r2SCAN+rVV10 gives Pu3ScRb4Se8 (R-3m, no. 166) a Pu spin moment magnitude (with SOC) of 4.65 μ_B and a net spin magnetisation including spin-orbit coupling of 14.56 μB per formula unit. r²SCAN gives NpCa3Na2S6 (C2/m, no. 12) a Np spin moment magnitude (with SOC) of 2.79 μ_B. r2SCAN+rVV10 gives NpMgBr6 (C2/m, no. 12) a Np spin moment magnitude (with SOC) of 2.81 μ_B. r2SCAN+U gives HfCuF6 (I4/mmm, no. 139) a Cu spin moment magnitude (with SOC) of 0.84 μ_B.